ZrAl2Mn3 [P4/mmm] was studied in LDA (VWN), where its electronic density of states near the Fermi level (within about 0.2 eV) equals 1.196 states/eV per atom and its spin polarization ratio near the Fermi energy equals -36.14 %.
Within optB88-vdW, Ta2W2Mo [I4mm] is found to have an electronic density of states near the Fermi level (within about 0.2 eV) of 0.510 states/eV per atom.
intermetallic LaCuGa2Al [No. 119] (lattice fixed to that of LaAgGa2Al) was studied in PBEsol, where its electronic density of states near the Fermi level (within about 0.2 eV) equals 0.267 states/eV per atom, its intraband plasma frequency ω_p (isotropic average) equals 3.954 eV, its in-plane Drude plasma frequency equals 4.279 eV, its unscreened plasma frequency along c equals 3.209 eV, its (ρλ)_avg over directions equals 21.14 10⁻¹⁶ Ω m² and its (ρλ)_ab equals 19.54 10⁻¹⁶ Ω m².
Within r2SCAN, the barium silver silicide BaAgSi6 [No. 123] (lattice fixed to that of BaAgGa6) (remark: doubtful) is found to have an electronic density of states near the Fermi level (within about 0.2 eV) of 0.427 states/eV per atom.
Within optB88-vdW, AuCu [Pm-3m] is found to have an electronic density of states near the Fermi level (within about 0.2 eV) of 0.287 states/eV per atom and a Fermi-surface average of v_F of 12.55 10⁵ m/s.
Within optB86b-vdW, intermetallic TaPd5 [No. 12] is found to have an electronic density of states near the Fermi level (within about 0.2 eV) of 0.502 states/eV per atom.
intermetallic RuNi7 [No. 225] was studied in WC, where its electronic density of states near the Fermi level (within about 0.2 eV) equals 1.726 states/eV per atom, its spin polarization ratio near the Fermi energy equals -49.16 % and its maximum local spin moment equals 0.826 μB.
Within rVV10, TaPtSe3Te [No. 8] (-2.4% equibiaxial strain in (100)) (remark: doubtful: the average over energy may be far from the value at the Fermi level itself, and can even change the other way) is found to have an electronic density of states near the Fermi level (within about 0.2 eV) of 0.588 states/eV per atom.
Within rVV10, TiSnTaSe6 [P3m1] is found to have an electronic density of states near the Fermi level (within about 0.2 eV) of 0.385 states/eV per atom, a G_VRH of 21.40 GPa, a Hill Young's modulus E_H of 54.17 GPa, a second-order elastic constant C11 of 109.2 GPa, a second-order elastic constant C12 of 28.88 GPa and a second-order elastic constant C13 of 15.45 GPa.
Within GW (G0W0 from PBEsol), CsCl-type MnRh is found to have an electronic density of states near the Fermi level (within about 0.2 eV) of 0.799 states/eV per atom and a spin polarization ratio near the Fermi energy of 82.55 %.
BSb [No. 166] was studied in OFR2, where its electronic density of states near the Fermi level (within about 0.2 eV) equals 0.047 states/eV per atom.
Within HSE06, intermetallic AgNi2In [No. 194] is found to have an electronic density of states near the Fermi level (within about 0.2 eV) of 0.364 states/eV per atom.
Within HSE06, B20 PtAl [P213] (+2.4% uniaxial strain along [111]) is found to have an electronic density of states near the Fermi level (within about 0.2 eV) of 0.157 states/eV per atom, an energy difference ΔE with respect to the unstrained lattice of 5.497 meV atom⁻¹ and a uniaxial tensile stress (negative in compression) of 5.093 GPa.
intermetallic CaZr2Ag2 [No. 139] (lattice fixed to that of CaZr2Pt2) was studied in PBEsol, where its electronic density of states near the Fermi level (within about 0.2 eV) equals 1.376 states/eV per atom, its intraband plasma frequency ω_p (isotropic average) equals 3.755 eV, its in-plane Drude plasma frequency equals 3.679 eV, its unscreened plasma frequency along c equals 3.903 eV, its (ρλ)_avg over directions equals 10.79 10⁻¹⁶ Ω m² and its (ρλ)_ab equals 11.37 10⁻¹⁶ Ω m².
Within r2SCAN+rVV10, V2Mn3Al [Cmmm] (+1.6% uniaxial strain along [100]) (remark: doubtful) is found to have an electronic density of states near the Fermi level (within about 0.2 eV) of 0.339 states/eV per atom, a spin polarization ratio near the Fermi energy of 49.39 % and a maximum local spin moment of 3.180 μB.
Ag2Ga2Se3Te [No. 160] was studied in rev-vdW-DF2, where its electronic density of states near the Fermi level (within about 0.2 eV) equals 0.463 states/eV per atom.
Within r2SCAN+rVV10, Ta4CuAu2 [Cmmm] (on the lattice of Ta4CuNi2) is found to have an electronic density of states near the Fermi level (within about 0.2 eV) of 0.582 states/eV per atom.
intermetallic CaMg6Y [No. 123] was studied in r2SCAN+SOC, where its electronic density of states near the Fermi level (within about 0.2 eV) equals 0.687 states/eV per atom.
Within HSE06, intermetallic Nb2Pd [No. 140] (-1.6% equibiaxial strain in (001)) is found to have an electronic density of states near the Fermi level (within about 0.2 eV) of 0.855 states/eV per atom, an energy difference ΔE with respect to the unstrained lattice of 10.97 meV atom⁻¹ and an avg. in-plane stress (+ = tension) of -6.539 GPa.
Within vdW-DF3-opt1, TaIr [P4/mmm] is found to have an electronic density of states near the Fermi level (within about 0.2 eV) of 0.726 states/eV per atom, a Fermi-surface average of v_F of 6.509 10⁵ m/s, a G_VRH of 117.2 GPa, a Hill Young's modulus E_H of 310.4 GPa, a second-order elastic constant C11 of 481.9 GPa and a second-order elastic constant C12 of 164.5 GPa.
intermetallic Hf4RhIn [No. 123] (+1.2% equibiaxial strain in (001)) was studied in r2SCAN, where its electronic density of states near the Fermi level (within about 0.2 eV) equals 0.598 states/eV per atom, its energy difference ΔE with respect to the unstrained lattice equals 2.291 meV atom⁻¹ and its avg. in-plane stress (+ = tension) equals 1.521 GPa.
intermetallic RuNiCu2Al4 [No. 47] was studied in BEEF-vdW, where its electronic density of states near the Fermi level (within about 0.2 eV) equals 0.363 states/eV per atom.
Mg5Zr3 [I4/mmm] was studied in vdW-DF2, where its electronic density of states near the Fermi level (within about 0.2 eV) equals 1.128 states/eV per atom.
V2Cr3 [I4/mmm] (+1% biaxial strain in the (110) plane, other dimensions held) was studied in PBEsol, where its electronic density of states near the Fermi level (within about 0.2 eV) equals 0.658 states/eV per atom, its energy difference ΔE with respect to the unstrained lattice equals 4.023 meV atom⁻¹ and its avg. in-plane stress (+ = tension) equals 5.273 GPa.
Within WC, MoIr3 [P63/mmc] (+2.4% biaxial strain in the (11-20) plane, other dimensions held) is found to have an electronic density of states near the Fermi level (within about 0.2 eV) of 0.656 states/eV per atom.
Within WC, the zirconium nitride Zr4N3 [No. 139] is found to have an electronic density of states near the Fermi level (within about 0.2 eV) of 0.502 states/eV per atom.
the tin germanide SnGe [No. 187] (+1.5% strain along [0001], no Poisson relaxation) was studied in r2SCAN+SOC, where its electronic density of states near the Fermi level (within about 0.2 eV) equals 0.030 states/eV per atom, its energy difference ΔE with respect to the unstrained lattice equals 2.457 meV atom⁻¹ and its uniaxial tensile stress (negative in compression) equals 1.797 GPa.
intermetallic SrAu2ZnSn [No. 119] was studied in HSE06, where its electronic density of states near the Fermi level (within about 0.2 eV) equals 0.407 states/eV per atom.
Sn2AsSe [No. 166] was studied in r2SCAN, where its electronic density of states near the Fermi level (within about 0.2 eV) equals 0.510 states/eV per atom and its Fermi-surface average of v_F equals 6.989 10⁵ m/s.
Within LDA (VWN), intermetallic LaMgNi2Ga2 [No. 164] (at a pressure of 6 GPa) is found to have an electronic density of states near the Fermi level (within about 0.2 eV) of 0.595 states/eV per atom.
Within WC, intermetallic FePdCu2 [No. 99] ([100] axis strained uniaxially by -1%) is found to have an electronic density of states near the Fermi level (within about 0.2 eV) of 0.594 states/eV per atom, a Fermi-surface average of v_F of 4.324 10⁵ m/s, a spin polarization ratio near the Fermi energy of -44.43 % and a maximum local spin moment of 2.825 μB.
intermetallic ScNbW4 [No. 216] (lattice fixed to that of ScZrW4) was studied in r2SCAN, where its electronic density of states near the Fermi level (within about 0.2 eV) equals 0.359 states/eV per atom, its intraband plasma frequency ω_p (isotropic average) equals 4.322 eV and its (ρλ)_avg over directions equals 17.65 10⁻¹⁶ Ω m².